Calculated properties

At the DFT-PBEsol level, K2CN2 (C2/m) shows a ΔHf of -0.51 eV per atom.